Simulation summary

Q: What does DFT-HSE06 give for MgGe2O5(110) surface [C2/c, monoclinic] (O termination above MgGeO, from the bulk band edges)?
A: The electron affinity is 4.04 eV.